Computed values

formula; method; interface energy per unit area [J/m2]
diamond (111) contacted by Be; DFT-r2SCAN; 3.15